First-principles data

Ca5Sn3H [Fmmm], Pb substituting for Ca (4-fold site), 1 in 20 | HSE06 | density of states within about 0.4 eV of the Fermi level: 0.315 states/eV per atom
Ag6AsPSe8 [#6] | HSE03 (remark: doubtful: it includes the strain energy of another functional's geometry) | energy of mixing from Ag3PSe4 and Ag3AsSe4 in the Pmn21 structure: 0.506 meV/atom
Ag2InGaSe2Te2 [#5], Bi_Se, 1 in 8 | PBEsol | substitution energy: 1.59 eV
HfTi3N4 [I4/mmm], neutral Ti vacancy (site 2 of 2), 32-atom cell, from the pure elements | MACE-MPA-0 (machine-learned potential) | defect formation energy: 3.17 eV
Fe9Se7S [F-43m] | SevenNet-l3i5 (machine-learned potential) | transverse speed of sound in a polycrystal: 1.574 km/s | elastic Debye temperature: 209.8 K
WPd2Au2 [#8] | EAM (force field) | volume: 16.5 Å³/atom
CuIn3P2S2 [P-4m2], Bi substituting for S, 1 in 8 | HSE06 (remark: doubtful) | net spin moment of the cell: 0.000 μB | largest spin moment on one atom: 0.000 μB
MgVO3 [#63], (010) surface, 5.1 Å film | LDA | ionization energy: 4.34 eV
LaAg2Sn2 [#139], (100) surface, 6.8 Å film | LDA | work function: 4.10 eV
hexagonal YH3O3, (0001) surface, 8.7 Å film | HSE06 | distance between the film's outermost nuclei: 8.537 Å | shortest distance between two atoms: 0.959 Å
In7As2Sb5 [#1] | HSE06 | calculated widest gap near the Fermi level: 0.245 eV | calculated gap between filled and empty levels: 0.245 eV
Mo2SiGe3 [#8], neutral V_Ge (next to 5 Ge and 5 Mo), 36-atom cell | r²SCAN+SOC | density of states within about 0.4 eV of the Fermi level: 0.356 states/eV per atom
Ga5As4Sb [#82], (100) surface, 13.6 Å film | PBEsol | electron affinity: 3.92 eV
AgRu [#166], (11-20) surface, 9.5 Å film | PBEsol | work function: 4.45 eV
Mn2VSi [#216] | PBEsol (remark: doubtful) | net moment: 0.22 μB/atom
MgSc3Ir2 [P4/mmm], Cd substituting for Mg, 1 in 4 | r²SCAN+SOC | substitution energy: -0.47 eV
SrAu2SnS4 [#23], (010) surface, 15.2 Å film | PBEsol | ionization energy: 5.32 eV
TiMo3S6Se2 [#25], neutral V_S (next to 2 Mo and 1 Ti), 24-atom cell | rVV10 | density of states within about 0.4 eV of the Fermi level: 0.281 states/eV per atom
Sc6ZnSe5 [C2/m], (010) surface, 11.4 Å film | r2SCAN | surface energy: 0.93 J/m2
SrMnSi, (100)-oriented slab, about 10 Å thick (on the ordered crystal's own axes), with Ba for the outermost Sr | PBEsol | density of states within about 0.2 eV of the Fermi level: 0.759 states/eV per atom | spin polarisation near the Fermi level: -18.79 % | largest spin moment on one atom: 2.374 μB
Ge5Si [#189], (10-11) surface, 8.8 Å film, hydrogen-capped | HSEsol | electron affinity: 3.08 eV
Pd2NiAu [#166], (10-10) surface, 7.9 Å film | PBEsol | work function: 5.13 eV
CoPtNiAl [#8], Fe_Al, 1 in 9 | r2SCAN | lattice constant a: 4.682 Å | lattice constant b: 2.705 Å | lattice constant c: 8.248 Å | mean distance from the doped site to its 12 nearest neighbours: 2.626 Å | change in volume per atom: -0.367 %
In3Al2Sb5 [#44] | PBEsol | volume: 32.3 Å³/atom
Hf4CoAg [#123], Au_Ag, 1 in 4 | PBEsol+DMFT | largest lasting moment of a d shell in the paramagnet: 0.530 μB | largest instantaneous moment of a d shell: 1.509 μB
InMnTiS3 [#63] | BEEF-vdW (remark: not the ground state) | density of states within about 0.4 eV of the Fermi level: 0.535 states/eV per atom | spin polarisation near the Fermi level: -35.89 % | largest spin moment on one atom: 2.955 μB
TiAl7 [P2/m], neutral N interstitial, 32-atom cell | r2SCAN | density of states within about 0.4 eV of the Fermi level: 0.445 states/eV per atom
YZnIn6 [P4/mmm], Pb substituting for In (site 1 of 2), 1 in 24 | PET-OMat-S (machine-learned potential) (remark: doubtful: it relaxed to a cell whose proportions differ from the given one's by over 8%) | substitution energy: 0.10 eV
KGaCr2O8 [#12], neutral K_i, 36-atom cell | BLYP | calculated widest gap near the Fermi level: 2.296 eV | calculated gap between filled and empty levels: 0.000 eV
GdNi2O4 [#88], Fe_Ni, 1 in 8 | PBEsol | lattice constant a: 5.580 Å | lattice constant c: 9.524 Å | mean distance from the doped site to its 4 nearest neighbours: 1.835 Å | change in volume per atom: 0.354 %
InGa2As3 [#1], Sn_In, 1 in 6 | HSE06 | calculated widest gap near the Fermi level: 0.705 eV | calculated gap between filled and empty levels: 0.000 eV
HfTiMoNi, (110)-oriented slab, about 9 Å thick, with Co for the outermost Ni | r2SCAN (remark: doubtful) | calculated band gap: 0.00 eV